{"compound": "WF6 on CH3-passivated amorphous SiO2 with 4.1 Si-bound CH3 groups per square nanometre", "system": "coverage 0.69 per nm², intact", "method": "r2SCAN+rVV10", "remark": "not checked against measurements; one small patch, and a learned potential made the glass", "adsorption energy (negative if bound) [eV]": -0.48}